First-principles data

HSE gives CsNa2LaCl6 in R3 a calculated energy gap of 6.5 eV.

GGA-PBEsol gives KBeP in No. 187 an E_form of -0.4 eV atom⁻¹.

GGA-PBEsol gives CuGaSnTe4 in No. 82 a bulk modulus B of 31 GPa.

r²SCAN+rVV10 gives MnCuF6 in No. 148 (remark: not the ground state) an average DOS within approximately ±0.2 eV of the Fermi level of 0.456 states/eV per atom, a spin polarisation in the vicinity of the Fermi level of -100 % and a largest on-site spin moment of 2.540 μB.

GGA-PBEsol gives chalcopyrite AgAlSe2 in I-42d (at 1.5 GPa) (remark: without LO-TO splitting) an ω_max(Γ) of 362 1/cm.

GGA-PBEsol predicts that VGeO4 in No. 82 (uniaxially strained by -1% along [001]) has an average DOS within approximately ±0.2 eV of the Fermi level of 0.450 states/eV per atom, a spin polarisation in the vicinity of the Fermi level of 99.97 %, a largest on-site spin moment of 0.738 μB, an E(ε) − E(0) of 0.263 meV/atom and a longitudinal stress in uniaxial tension (+) or compression (−) of -0.346 GPa.

r²SCAN+rVV10 predicts that Sc2GaAlN4 in No. 12 has a calculated E_g^dir of 2.039 eV.

LDA gives KAgF6 in R-3m (at 6 GPa) a static k value of 5.

rev-vdW-DF2 gives Rh3Ag in No. 65 a calculated energy gap of 0.0 eV.

r²SCAN predicts that MgCdZn2S4 in No. 111 has a minimum optical phonon frequency ω_min at the Γ point (imaginary modes negative) of 70.86 1/cm, a mean electronic dielectric constant ε_∞ of 4.986, a direction-averaged n(0) of 2.233 and a birefringence Δn (n_e − n_o) of -0.001.

PET-OMat-S (machine-learned potential) predicts that VTa3Nb2C3 in P3m1 has an E_form of -0.5 eV atom⁻¹.

optPBE-vdW gives SrAl2P2 in P63/mmc (remark: without LO-TO splitting) an ω_max(Γ) of 431 1/cm.